DFT results

Crystal & Symmetry & System & Functional & Remark & Result \\
\hline
Al4P2NAs & Pm, monoclinic & - & PET-OMat-S (machine-learned potential) & - & arithmetic mean of the Voigt and Reuss shear moduli 46.30 GPa; aggregate Young's modulus Y (VRH) 117.8 GPa; highest phonon frequency at q = 0 for the cell used in the calculation 537.9 cm^-1; energy relative to the composition-weighted average of Al4P3As and Al4N3As in their Amm2 forms 105.2 meV per atom; Poisson's ratio (Voigt–Reuss–Hill average) 0.272; hardness (Vickers, empirical estimate) 6.992 GPa \\
Al4As3Sb(010) surface & Cm, monoclinic & t_film = 10.3 Å & LDA & doubtful: it includes the strain energy of another functional's geometry & γ_surf 0.83 J/m2 \\